Computed values

crystal	symmetry	system	theory	remark	result
the aqueous oxidation of the Si-P bond of SiH2(OH)-PH2 (a cluster model of phosphorus-doped silicon) by peracetic acid with HF	-	3 further explicit waters, etchant at 1 mol/L, its parts already together, an alternative to the lowest path found, multistep oxidation	r2SCAN-D4/SMD//B3LYP-D4	this method missed its lab check; the vibrations don't confirm a saddle	Δ‡G at 25 °C (greatest increase from the reactants or any preceding local minimum) 41.3 kJ/mol
zinc-blende GaAs	F-43m	interstitial Pt, net spin 1 μB at charge +1 and 0 μB at charge 0	r2SCAN meta-GGA	from an extrapolated curve; such barriers missed their lab check, and real ones can be far lower	hole capture barrier E<sub>b</sub> (classical, CCD, initial charge state q = 0) 0.00 eV; E<sub>b</sub> (Marcus), hole capture, q = 0 0.00 eV
solid Zr2(C6H15NSi)2(NMe2)4 (C6H15NSi has SMILES CC[Si]([N-2])(CC)CC)	-	molecular crystal, space group P21/c, 2 formula units per primitive cell, hypothetical packing copied from the Ti analogue	rev-vdW-DF2	this method missed its lab check on differences between like compounds; melting and decomposition are ignored; this method overstates metal-organics' vapor pressures, on average over tenfold; this functional's sublimation energies depend on the pseudopotentials	log10 vapour pressure (Pa) at 25 °C -7.0; log10 vapour pressure (Pa) at 150 °C 0.5; log10 vapour pressure (Pa) at 200 °C 2.4; log10 vapour pressure (Pa) at 250 °C 3.9; T<sub>sub</sub>(P<sub>vap</sub> = 1 Torr) 466 K
dimerized silicon (100)-(2×1) with one Si–H bond per dimer atom	-	reaction Si-H* + Al2Me6 → Si-Al2Me5* + CH4 (ligand exchange on a hydrogen-ended surface), in-plane supercell area of 1.18 nm²	HSE06-D3(BJ)//r2SCAN+rVV10	not checked against measurements	energy change on reactant adsorption (adsorbed minus separated) -0.64 eV; overall reaction energy ΔE (isolated reactants → isolated products) -1.07 eV; ΔE<sub>rxn</sub> from separated reactants to products still adsorbed on the surface -1.28 eV; desorption energy of the gas-phase product 0.21 eV
oxygen vacancy in amorphous Ga–Zn–O (Ga:Zn = 1:5)	-	-	DD-PBE0	a learned potential made the glass; not checked against measurements	standard deviation among samples of the (+2/0) adiabatic transition level, each charge's most stable site 0.20 eV
bare iridium (111) substrate	-	band of the skeletal bend at CH bonded to two C and Ru (mixed with the bend of CH bonded to two C and Ir; skeletal bend at Ru bonded to five C and three Ir; the higher in wavenumber of 2 such; 2 modes per cell) at the reacting site after the step RuCp2 → Ru(C5H5)* + C5H5*, in-plane cell area of 1.0 nm²	r2SCAN+rVV10	the product may have lower forms	relative contribution of the named vibration to the band 39 %
Ta	Im-3m	interstitial P, under 1 bar of P2, if no compound forms	RPBE on rescaled r2SCAN geometries	not checked against measurements; beyond the dilute limit, so only a formal value	log10 of the equilibrium concentration of dissolved P in atoms per host atom at 100 °C -0.4
a-InGaZnO (In:Ga:Zn = 1:1:4)	-	O atom (bonded to 2 In and 2 Zn; 3.41 Å from the defect) (the higher in coupling of 2 such) at an O vacancy (charge +2; the missing O was bonded to 1 In, 1 Ga and 2 Zn; nearest metals Zn at 2.6 Å, In at 2.6 Å, Ga at 2.7 Å, Zn at 2.8 Å and Ga at 3.2 Å)	r2SCAN meta-GGA	such values missed their lab check; a learned potential made the glass	¹⁷O quadrupolar coupling constant C_Q 3.49 MHz; EFG asymmetry parameter η 0.16
MgO	Fm-3m	F on O's site next to F on O's site, charge +1, spin 1/2, about D2h symmetry, nucleus: O with 6 Mg at 2.10 Å, 4.77 Å from the atom with the most spin, mean of 2 alike	DD-PBE0 on HSE06 geometries	this charge is never the stable one	¹⁷O Fermi contact term -11.6 MHz; anisotropic ¹⁷O hyperfine coupling constant b (A∥ = a + 2b) -0.32 MHz; ¹⁷O quadrupole coupling constant -0.40 MHz; spin-up minus spin-down electron count in the atom's Voronoi cell 0.003 electrons
amorphous InZnO_x (In/Zn = 2/1)	-	Zn atom (bonded to 4 O; 3.20 Å from the defect) at interstitial H (charge -1; as a hydroxyl; nearest metals In at 2.6 Å, In at 2.8 Å, In at 2.8 Å, In at 2.8 Å and In at 3.2 Å)	r2SCAN meta-GGA	not checked against measurements; a learned potential made the glass; it may ionize in a larger cell; metals trap two of the electrons, and in HSE06 such forms are almost never as stable as charge +1; includes a lasting rearrangement of the glass; without the cell's charged background, about 0.2 eV higher per unit of positive charge; with the core hole its sign may differ	Zn 1s binding energy shift in the initial-state approximation, relative to the Zn mean in the pristine film -0.15 eV; ΔE<sub>B</sub>(Zn 1s, initial state) with respect to the same site in the defect-free cell -0.03 eV
RhCl(PF3)2 on Rh(100)	-	-	RPBE//rev-vdW-DF2	the same calculation in rev-vdW-DF2 missed its lab check on binding energies; a bond is so stretched that an adsorbate may be little more than its pieces; some starts fell apart, so it may be short-lived	Gibbs free energy change on adsorption (harmonic) at 200 °C and 10 Pa -0.75 eV; Gibbs free energy change on adsorption (harmonic) at 300 °C and 10 Pa -0.48 eV; Gibbs free energy change on adsorption (harmonic) at 400 °C and 10 Pa -0.21 eV
cubic In<sub>2</sub>O<sub>3</sub>	-	technetium atom occupying an indium lattice site (TcIn), charge +3, spin 1/2, on the In site with 6 O at a mean 2.19 Å, about C2 symmetry, nucleus: In with 5 O at 2.12 to 2.18 Å, 3.49 Å from the atom with the most spin, mean of 2 alike	PBEsol on HSE06 geometries	-	NQCC of ¹¹⁵In 221 MHz; spin-up minus spin-down electron count in the atom's Voronoi cell 0.002 electrons